DFT results

Crystal & Symmetry & Case & Theory & Result \\
\hline
ZnS$_2$O$_6$F$_2$ & R$\bar{3}$ & - & r2SCAN meta-GGA & bulk modulus B$_0$ 13 GPa \\
AgAsS & Pnma & - & r2SCAN+rVV10 & shear modulus 10 GPa; Young modulus 28 GPa \\
gamma-Si3N4 & Fd-3m & - & HSE06 with spin-orbit coupling where it matters, at 300 K & electron density-of-states effective mass (HSE06) 0.69 m_0 \\
Y-Th-Pd compound Y$_4$ThPd$_{15}$ & P4/mmm & (115) facet & r2SCAN meta-GGA & workfunction 4.03 eV \\